First-principles data

crystal & symmetry & case & theory & remark & result \\
\hline
Cd2Zn4SOTe4 & C2 & - & AM05 & doubtful: it includes the strain energy of another functional's geometry & ΔE$_{mix}$ vs. Imm2 CdZn$_{2}$STe$_{2}$ and Imm2 CdZn$_{2}$OTe$_{2}$ -1.424 meV atom⁻¹ \\
PtZn$_{2}$In & I$\bar{4}$m2, tetragonal & fixed PtAu$_{2}$In cell & HSEsol+SOC & - & mean density of states in a window of roughly ±0.2 eV centred on E$_{F}$ 0.176 states/eV per atom; avg. Fermi velocity v$_{F}$ 12.01 10⁵ m/s \\
CoAgTe$_{4}$ & P2/m, monoclinic & pressurized to 1 GPa & HISS & - & calculated VBM–CBM gap 0.00 eV \\
Zn2HfSnO6 & R3 & - & DFT (r2SCAN) & - & maximum phonon frequency at Γ (simulation cell) 659.8 cm^-1; ΔE$_{mix}$ vs. R$\bar{3}$ ZnSnO$_{3}$ and R$\bar{3}$ ZnHfO$_{3}$ 19.87 meV atom⁻¹ \\
Na$_{2}$Hf$_{2}$O$_{5}$ & C2/m, monoclinic & [100] axis strained uniaxially by +0.75% & PET-OMat-S (machine-learned potential) & - & V/N 17.1 Å^3/atom \\
W$_{3}$Cu$_{2}$ & I4/mmm, tetragonal & - & DFT (PBEsol) & - & lowest Γ-point phonon frequency excluding acoustic modes (imaginary reported as negative) 104.3 cm^-1 \\
RaCaBr$_{4}$ & C2/m, monoclinic & - & hybrid DFT (HSE06) & - & V/N 35.7 Å^3/atom \\
WRu3Al2 & P4/mmm & +2% biaxial strain in the (100) plane & DFT (PBEsol) & - & mean density of states in a window of roughly ±0.2 eV centred on E$_{F}$ 0.554 states/eV per atom; average in-plane stress (tensile positive) 7.475 GPa \\